Computed values

the gas-phase reaction NbCl5(NH2Me) → NbCl5 + MeNH2 by CCSD(T)//PBE0-D3(BJ) (remark: not checked against measurements) → bond dissociation enthalpy at 298 K 123.6 kJ/mol